Computed values

According to r²SCAN+rVV10, C10H10Br2N2O3 (P-1) has a mean Bader effective charge QB of C of 0.51 e, a mean Bader effective charge QB of H of 0.12 e, a mean Bader effective charge QB of O of -1.21 e, a mean Bader effective charge QB of N of -1.31 e and a mean Bader effective charge QB of Br of -0.01 e.
According to DFT (r2SCAN), NdCrOS2 (C2/m) has a mean Bader effective charge QB of Nd of 2.09 e, a mean Bader effective charge QB of Cr of 1.49 e, a mean Bader effective charge QB of O of -1.34 e and a mean Bader effective charge QB of S of -1.12 e.
According to DFT (r2SCAN), Ta5Nb (Cmmm) has a mean Bader effective charge QB of Ta of -0.02 e and a mean Bader effective charge QB of Nb of 0.12 e.
According to DFT (r2SCAN), La2MnRh3Ge4 (P-4m2) has a mean Bader effective charge QB of La of 1.55 e, a mean Bader effective charge QB of Mn of 0.59 e, a mean Bader effective charge QB of Rh of -0.69 e and a mean Bader effective charge QB of Ge of -0.40 e.
According to r²SCAN+rVV10, Rb2PbNpS4 (P2/m) has a mean Bader effective charge QB of Rb of 0.80 e, a mean Bader effective charge QB of Pb of 1.05 e, a mean Bader effective charge QB of Np of 2.04 e and a mean Bader effective charge QB of S of -1.17 e.
At the DFT (r2SCAN) level, La2ScMg5 (I4/mmm) shows a mean Bader effective charge QB of La of 0.57 e, a mean Bader effective charge QB of Sc of 0.70 e and a mean Bader effective charge QB of Mg of -0.37 e.
According to DFT (r2SCAN), ScCrPt6 (P4/mmm) has a mean Bader effective charge QB of Sc of 1.71 e, a mean Bader effective charge QB of Cr of 1.17 e and a mean Bader effective charge QB of Pt of -0.48 e.
According to DFT (r2SCAN), Zn4NiSe5 (P1) has a mean Bader effective charge QB of Zn of 0.82 e, a mean Bader effective charge QB of Ni of 0.70 e and a mean Bader effective charge QB of Se of -0.80 e.
According to r²SCAN+rVV10, RbAg2TaBr8 (P-1) has a mean Bader effective charge QB of Rb of 0.87 e, a mean Bader effective charge QB of Ag of 0.50 e, a mean Bader effective charge QB of Ta of 2.29 e and a mean Bader effective charge QB of Br of -0.52 e.
At the DFT (r2SCAN) level, Ni9SnSi2 (P4/mmm) shows a mean Bader effective charge QB of Ni of -0.16 e, a mean Bader effective charge QB of Sn of 0.60 e and a mean Bader effective charge QB of Si of 0.44 e.
At the DFT (r2SCAN) level, YGa3 (R-3m) shows a mean Bader effective charge QB of Y of 1.56 e and a mean Bader effective charge QB of Ga of -0.52 e.
According to r²SCAN+rVV10, Sb2OTe2 (C2/m) has a mean Bader effective charge QB of Sb of 1.08 e, a mean Bader effective charge QB of O of -1.28 e and a mean Bader effective charge QB of Te of -0.44 e.
At the DFT (r2SCAN) level, ordered Cd0.8Zn0.2O (I4) shows a mean Bader effective charge QB of Cd of 1.25 e, a mean Bader effective charge QB of Zn of 1.31 e and a mean Bader effective charge QB of O of -1.26 e.
According to DFT (r2SCAN), RbPdRu2O8 (C2/m) has a mean Bader effective charge QB of Rb of 0.91 e, a mean Bader effective charge QB of Pd of 1.30 e, a mean Bader effective charge QB of Ru of 2.13 e and a mean Bader effective charge QB of O of -0.81 e.
At the DFT (r2SCAN) level, BaCaAl4O8 (P-31m) shows a mean Bader effective charge QB of Ba of 1.58 e, a mean Bader effective charge QB of Ca of 1.65 e, a mean Bader effective charge QB of Al of 2.56 e and a mean Bader effective charge QB of O of -1.68 e.
At the DFT (r2SCAN) level, SrY5In6 (Immm) shows a mean Bader effective charge QB of Sr of 1.22 e, a mean Bader effective charge QB of Y of 1.43 e and a mean Bader effective charge QB of In of -1.39 e.
According to r²SCAN+rVV10, C4H13Cl2N5O2 (C2/c) has a mean Bader effective charge QB of C of 1.03 e, a mean Bader effective charge QB of H of 0.51 e, a mean Bader effective charge QB of O of -1.24 e, a mean Bader effective charge QB of N of -1.35 e and a mean Bader effective charge QB of Cl of -0.76 e.
At the DFT (r2SCAN) level, MgRh2Zn2Ga2 (R-3m) shows a mean Bader effective charge QB of Mg of 1.61 e, a mean Bader effective charge QB of Rh of -1.20 e, a mean Bader effective charge QB of Zn of 0.23 e and a mean Bader effective charge QB of Ga of 0.17 e.
At the DFT (r2SCAN) level, KIn4S5Cl (P2_1/m) shows a mean Bader effective charge QB of K of 0.85 e, a mean Bader effective charge QB of In of 1.22 e, a mean Bader effective charge QB of S of -1.00 e and a mean Bader effective charge QB of Cl of -0.74 e.
At the r²SCAN+rVV10 level, Tl2Zr2S5 (C2/c) shows a mean Bader effective charge QB of Tl of 0.65 e, a mean Bader effective charge QB of Zr of 2.14 e and a mean Bader effective charge QB of S of -1.12 e.
At the DFT (r2SCAN) level, Cu3Au-type Mn3Ge shows a mean Bader effective charge QB of Mn of 0.28 e and a mean Bader effective charge QB of Ge of -0.84 e.
According to r²SCAN+rVV10, RbNaPoCl6 (P312) has a mean Bader effective charge QB of Rb of 0.89 e, a mean Bader effective charge QB of Na of 0.88 e, a mean Bader effective charge QB of Po of 2.04 e and a mean Bader effective charge QB of Cl of -0.63 e.
At the DFT (r2SCAN) level, La6GaSn2 (P-62m) shows a mean Bader effective charge QB of La of 0.97 e, a mean Bader effective charge QB of Ga of -1.95 e and a mean Bader effective charge QB of Sn of -1.94 e.
At the DFT (r2SCAN) level, Y2SeF4 (R-3m) shows a mean Bader effective charge QB of Y of 2.31 e, a mean Bader effective charge QB of Se of -1.32 e and a mean Bader effective charge QB of F of -0.82 e.